Calculated properties

crystal  symmetry  system  functional  remark  a_iso(¹¹⁹Sn) [MHz]  A_dip(¹¹⁹Sn) (A∥ = A_iso + 2A_dip) [MHz]
rutile tin(IV) oxide  P4_2/mnm  Re at the Sn position, charge +2, spin 1/2, about D2h symmetry, nucleus: Sn with 6 O at 2.04 to 2.17 Å, 3.76 Å from the atom with the most spin, mean of 4 alike  DD-PBE0 on HSE06 geometries  the isotropic part lacks core polarization  -88.4  -5.11